PBE0-D3(BJ) on r²SCAN+rVV10 geometries predicts that the reaction B-N + H2O → B-OH + H-N of one molecule with one B-N bond in amorphous SiBCN network in which 8% of the atoms are hydrogen (simulation cell Si28B24N54C8H10) (at one 1.43 Å bond picked as typical, with the attacked B bonded to 3 N, and the leaving N to 3 B at angles of 111° and 123° to the bond) (remark: barely checked against measurements; the glass is a bond-switching model; this glass's gap and easiest reactions may be those of defects; probably about 0.2 eV too low, to judge by coupled cluster on molecules; the attacked bond doesn't fully break) has a ΔE‡ (relative to the separated gas molecule and glass) of 0.96 eV and an energy barrier relative to the most stable pre-reaction complex at the bond of 1.60 eV. transition-state theory on HSE06-D3(BJ)//r²SCAN+rVV10 gives the reaction O-H* + Ru(EtCp)2 → O-Ru(EtCp)* + EtCpH (Ru(EtCp)2 = bis(ethylcyclopentadienyl)ruthenium) at a full inhibitor layer of (dimethylamino)trimethylsilane (bound by SiMe3(NMe2) + H* → SiC3H9* + C2H7N; 3.4 per nm²), less one molecule per cell, on Si(100)(2×1) saturated with one OH/H pair per dimer (all OH on one side of the row) (1.18 nm² cell, gas at 10 Pa) (remark: not checked against measurements; a higher saddle may lie on the way; a spectator ligand has slipped on or left its metal; an unconfirmed saddle; the separated products may be too high; with estimated vibrations) a common logarithm of the net per-site reaction rate in s⁻¹ at 150 °C, competition from other reactions ignored of -41.9, a common logarithm of the net per-site reaction rate in s⁻¹ at 250 °C, competition from other reactions ignored of -34.6 and a common logarithm of the net per-site reaction rate in s⁻¹ at 350 °C, competition from other reactions ignored of -29.5. r²SCAN-D4/SMD//B3LYP-D4 gives the aqueous cleavage of the Si-H bond of Si(SiH3)3-H (a cluster model of silicon) by water (helped by HF) (3 further explicit waters, etchant at 1 mol/L, associative path) (remark: this method missed its lab check) a Gibbs free energy of the reactant complex relative to the separated reactants at 25 °C of 30.2 kJ/mol, a Gibbs energy change at 25 °C on going from the separated reactants to transition state 1 (Si-O formation accompanied by 2 H transfers) of 122.9 kJ/mol, a free energy of the adduct intermediate relative to the isolated reactants at 25 °C of 124.0 kJ/mol and a relative free energy of the product complex (PC) at 25 °C, with the sum of the isolated reactants set to zero of -14.3 kJ/mol. ωB97M-V/SMD//B3LYP-D4 predicts that the aqueous reaction Si(OH)3(NHBH2) + HF → BH2(NH2) + SiF(OH)3 (undissociated molecules at 1 mol/L in pure water, no explicit solvent) (remark: ωB97M-V favors borates' fluorination far too much, to judge by measurements; the continuum hydrates HF too weakly) has a reaction free energy at 25 °C of -91.5 kJ/mol and an electronic reaction energy of -85.7 kJ/mol. r²SCAN predicts that an O atom (neighbours Ga at 1.84 Å (which has 4 O), Ga at 1.89 Å (5 O), Ga at 2.03 Å (5 O); H at 1.88 Å; 1.88 Å from the defect) at interstitial H (charge 0; as H on metal; nearest metals Ga at 2.0 Å, Ga at 2.4 Å, Ga at 2.9 Å, Ga at 3.0 Å and Ga at 3.0 Å) in amorphous gallium-zinc oxide (5:1 Ga:Zn) (remark: a learned potential made the glass; this form is never the stable one in HSE06) has a site-projected s spin magnetisation (PAW sphere) of 0.009 electrons and a p-electron spin moment of the atom within its PAW sphere of 0.115 electrons. r²SCAN+rVV10 gives a free-standing (-111) film of 5 cation layers cut from monoclinic (P21/c) Hf0.5Zr0.5O2 (Hf and Zr in alternate planes, with 1 × (O added as a peroxide) on each face per 44 Å² cell) (remark: not checked against measurements) a mean cation–O bond length for 2-coordinate O on the higher-vacuum-level side of 1.98 Å, an average partial charge (Bader) of O with cation coordination number 2 at the higher-vacuum-level termination of -1.20 e, a mean cation–O bond length for 3-coordinate O on the higher-vacuum-level side of 2.10 Å, an average partial charge (Bader) of O with cation coordination number 3 at the higher-vacuum-level termination of -1.31 e, a mean cation–O bond length for 4-coordinate O on the higher-vacuum-level side of 2.21 Å and an average partial charge (Bader) of O with cation coordination number 4 at the higher-vacuum-level termination of -1.36 e. HSE06 gives a vacancy of Si next to interstitial F in 4H-SiC (space group P63mc) (4H polytype, charge 0, spin 3/2, on the hexagonal site of Si, about Cs symmetry) (remark: such values missed their lab check; a state with opposed spins is lower; not HSE06's ground state; not corrected for spin contamination; values under 150 MHz may be the supercell's) an electron spin dipole-dipole part of the fine-structure parameter D of 1307 MHz and an absolute value of the rhombic ZFS parameter E (spin-spin part) of 12 MHz. r²SCAN+rVV10//rev-vdW-DF2 gives the sublimation Mg2(dmamp)2(acac)2(s) → Mg2(dmamp)2(acac)2(g) (molecular crystal, space group P-1, 1 formula unit per primitive cell) (remark: the same calculation in rev-vdW-DF2 missed its lab check on differences between like compounds) a ΔE_sub (static, no vibrations) of 155.0 kJ/mol and a ΔH_sub(298 K) of 150.0 kJ/mol. ωB97M-V/SMD//B3LYP-D4 with no outer waters predicts that the aqueous equilibrium [Y(H2O)8]³⁺ + NH2OH ⇌ [Y(NH2OH)(H2O)7]³⁺ + H2O (ligand, in any protonation state: hydroxylamine) (remark: this method missed its lab check; the method's mean absolute error on like measurements is 8.1 log units) has a decadic logarithm of the complexation constant at 25 °C of 0.1 and a ΔG° of reaction at 25 °C of -0.8 kJ/mol. PBEsol ΔSCF on r²SCAN+rVV10 geometries predicts that a surface Ru atom (bonded to 2 H and 9 Ru; level with the adsorbate-free surface's top heavy atom; one of 3 alike) beside reacted Ti(NMe2)4 (turned into C8H25N4Ti (with H from the slab, with no bond to the surface)) on H/Ru(0001) (1 ML, fcc hollow) (coverage 0.99 per nm²) (remark: its lab check passed, but had no case like this; other products may be lower) has a Ru 3d5/2 binding energy (referenced to the Fermi level, calibrated to one measured line) of 279.72 eV and a ΔE_B(Ru 3d5/2) relative to the substrate line of -0.27 eV. r²SCAN+rVV10 predicts that layered hexagonal phase of GaN with an erbium cation fraction of 50%, constrained to stay flat (stress-free, one quasi-random Ga24Er24N48 cell) (remark: not checked against measurements) has a unit-cell edge length a of 3.644 Å and a unit-cell edge c of 4.788 Å. LAK + Landauer transport gives the (102)[010] symmetric tilt grain boundary in θ-CuAl2 (remark: the same calculation in r2SCAN missed its lab check on pure metals' clean boundaries; may include another fault beside the boundary) a specific resistance of 0.848 fΩ m², a R̄ of 46.3 % and a Landauer conductance divided by cross-sectional area of 0.5460 ×10¹⁵ S/m².